Computed values

With G0W0@ωB97X-D3(BJ)//ωB97X-D3(BJ), we obtain for gaseous NI2 (name: nitrogen diiodide) (remark: not checked against measurements) an ionization energy of occupied level 13, counted from the highest, degenerate levels grouped of 19.9 eV, an ionization energy of occupied level 14, counted from the highest, degenerate levels grouped of 22.0 eV, an ionization energy of occupied level 15, counted from the highest, degenerate levels grouped of 25.8 eV and an ionization energy of occupied level 16, counted from the highest, degenerate levels grouped of 26.9 eV.
Calculations on decohesion between adjacent (101) planes in ZrSi2 (No. 63) (C49-type (c < a < b setting), cleavage splitting one atomic layer between both surfaces, Si termination versus mixed Zr/Si termination) with r2SCAN meta-GGA (remark: this cut was chosen for its relaxed work, and a flat one may break fewer bonds) yield a broken-bond density of 36.2 per nm².
Calculations on the ligand transfer F* + AlCl2(CH3) → Cl* + AlFCl(CH3), which hands Cl to a top Hf atom (originally bonded to 5 F and 3 O) on fluorinated monoclinic HfO2(-111), with 18.3 F per nm² (1.31 nm² cell) with ωB97M-V//r2SCAN+rVV10 (remark: not checked against measurements; other bonds change too; the starting site has a lower form; the surface is metastable, as it has a lower form) yield a reaction energy ΔE = E(separated products) − E(separated reactants) of 0.45 eV, a reaction energy from the separated reactants to the adsorbed products, before desorption of -0.03 eV and a desorption energy of the product molecule of 0.48 eV.
Calculations on the recoil ejection of MoCl from the surface of monolayer of MoS2 with S replaced by Cl at 8.6 per nm² (MoCl with its bridging ligands kicked collectively along the outward normal, 3 Mo–S + 2 Mo–Cl + 2 Cl–Mo bonds to the surface, Mo depth 1.97 Å below the top atom, cell area 1.40 nm², 0 K) with HSE06 on r2SCAN geometries (remark: not checked against measurements) yield a rigid separation energy of neutral MoCl from the surface (no atoms relaxed) of 8.46 eV.
With HSE06 hybrid DFT, we obtain for the V_Al-Ga_Al complex in theta-Al2O3 (charge -2, spin 1/2, on the Al site with 4 O at a mean 1.77 Å and the Al site with 4 O at a mean 1.77 Å, about C1 symmetry, nucleus: O with 4 Al at 1.80 to 2.07 Å, 2.62 Å from the atom with the most spin) a smallest-magnitude principal value of the ¹⁷O hyperfine tensor of -0.88 MHz, a principal component of A(¹⁷O) with the second-largest magnitude of -0.93 MHz, an oxygen-17 hyperfine interaction tensor eigenvalue farthest from zero of -18.0 MHz and a core contribution to the ¹⁷O Fermi contact term of 4.38 MHz.
With HSE06 hybrid DFT, we obtain for Be on Ga's site next to C on O's site in beta-Ga2O3 (C2/m) (in its lowest form at each charge) (remark: not checked against measurements) a trace of the relaxation volume tensor for q = +1, E_F at the VBM of 4.1 Å³, a relaxation volume at charge +1, Fermi level at the bottom of the conduction band of 11.5 Å³, a slope of defect formation energy vs. (001) biaxial tensile strain, charge state +1, Fermi level at VBM of -31 meV/% and a slope of defect formation energy vs. tensile strain, uniaxial stress along [100], charge +1, Fermi level at the valence band edge of -8 meV/%.
With RPBE//rev-vdW-DF2, we obtain for the decomposition of SiH4* to SiH3* + H* over silicon-terminated tetragonal WSi2(112) with preadsorbed tungsten (18.5 atoms/nm²) (simulation cell of 1.24 nm² in the surface plane) (remark: not checked against measurements; an adsorbed state may be short-lived; it may split as it lands; the layer is metastable) a ΔE of reaction with adsorbates at infinite separation of -1.00 eV.
With HSE06 ΔSCF on r2SCAN geometries, we obtain for an O atom (of a hydroxyl; neighbours Zn at 2.12 Å (which has 4 O), In at 2.13 Å (5 O), In at 2.25 Å (6 O); H at 1.023 Å; 1.02 Å from the defect) at interstitial H (charge +1; as a hydroxyl; nearest metals In at 2.6 Å, In at 2.7 Å, In at 2.7 Å, Zn at 2.8 Å and In at 2.9 Å) in amorphous In-Zn oxide (In:Zn = 2:1) (remark: a learned potential made the glass; includes a lasting rearrangement of the glass; without the cell's charged background, about 0.2 eV higher per unit of positive charge) a ΔBE(O 1s) relative to the O mean in the defect-free film of 1.40 eV.
Calculations on the band of the C-N stretch of NH bonded to C and two Co (one mode per cell) at the reacting site after the step aniline → NHPh* + H* (aniline dissociates at a bond to H) on uncovered (0001) face of cobalt (lateral cell size 0.8 nm²) with DFT (PBEsol) (remark: not checked against measurements; the product may have lower forms) yield an IR band intensity per simulation cell (electric field along the surface normal) of 0.8 km/mol.
With ωB97M-V//ωB97X-D3(BJ), we obtain for the gas-phase dissociation CrCpF⁻ → CrF + Cp⁻ (remark: not checked against measurements) a fragmentation energy at 0 K of 2.24 eV.
Calculations on an ordered monolayer of the alkyne C14H26 (R-C≡CH → RCC* + ½ H2, R = dodecyl) on clean Ta(110) single-crystal surface (molecular coverage 4.35 nm⁻², 1 per periodic cell) with rev-vdW-DF2 (remark: this kind of calculation missed its lab check) yield a SAM thickness (uncoated surface's top atom to molecules' top atom, H atoms excluded) of 14.1 Å.
With transition-state theory on r2SCAN+rVV10, we obtain for the reaction NH2(g) + H* → NH3(g) (abstraction by a radical) at a surface C atom on C(001)-(2×1):H (1.01 nm² slab cell) (remark: this method missed its lab check on barriers) a lg(r/s⁻¹) per free surface site, gas → TS, 1 Torr, 700 °C of 3.6, a lg(r/s⁻¹) per free surface site, gas → TS, 1 Torr, 900 °C of 3.7 and a lg(r/s⁻¹) per free surface site, gas → TS, 1 Torr, 1100 °C of 3.8.
Calculations on Re_Al in AlN (total spin moment of 4 μB in the 0 charge state and 5 μB in the -1 charge state, with a metastable structure in the 0 charge state) with HSE06 hybrid DFT (remark: such energies were too low in their lab check) yield a vertical transition energy for radiative electron capture, initial charge state 0 of 0.71 eV, a vertical excitation energy from the defect level to the CBM, initial charge state -1 of 2.50 eV, a vertical photoluminescence energy for hole capture at charge -1 of 3.09 eV and a vertical valence-band-to-defect transition energy, initial charge 0 of 4.89 eV.
Calculations on a H interstitial defect adjacent to vanadium replacing Si in 4H-SiC (No. 186) (lowest-energy structure taken separately for each charge) with HSE06 hybrid DFT (remark: not checked against measurements) yield a variation in defect formation energy with Fermi level at the top of the valence band, charge state +1, isotropic volume change of -1.5% of 155 meV, a variation in defect formation energy with Fermi level at the top of the valence band, charge state +1, isotropic volume change of +1.5% of -156 meV, an E_form(ε_biax = -2%) − E_form(ε_biax = 0), (001) plane, q = +1, E_F = E_V of 553 meV, an E_form(ε_biax = +2%) − E_form(ε_biax = 0), (001) plane, q = +1, E_F = E_V of -346 meV, a change in defect formation energy at -1% strain under uniaxial stress along [100] for charge state +1, most favorable orientation, Fermi level at the VBM of 152 meV and a change in defect formation energy at +1% strain under uniaxial stress along [100] for charge state +1, most favorable orientation, Fermi level at the VBM of -61 meV.
With PBEsol + Landauer transport, we obtain for Mn occupying the Al sublattice at the Σ9 (221)[1-10] symmetric tilt boundary of CsCl-structured NiAl (4.06 solute atoms/nm²) (remark: the same calculation in r2SCAN missed its lab check on pure metals' clean boundaries; a lower structure may exist; the functionals differ widely on the added resistance; what a magnetic solute adds depends strongly on the functional; may not be converged) a spin-up specific resistance of 2.31 fΩ m² and a RA_↓ of 2.50 fΩ m².
Calculations on the Zn_Ga-Zn_Ga complex in GaN (lowest-energy structure taken separately for each charge) with r2SCAN meta-GGA (remark: not checked against measurements) yield a lowest eigenvalue of the elastic dipole tensor in charge state 0 (positive for lattice expansion) of 0.1 eV, an intermediate eigenvalue of the elastic dipole tensor in charge state 0 (positive for lattice expansion) of 0.8 eV and a largest principal value of the elastic dipole tensor in charge state 0 (positive for lattice expansion) of 7.2 eV.